PdNi₂Ga (P4/mmm, No. 123) by MACE-MPA-0 (machine-learned potential) → bulk elastic modulus 164 GPa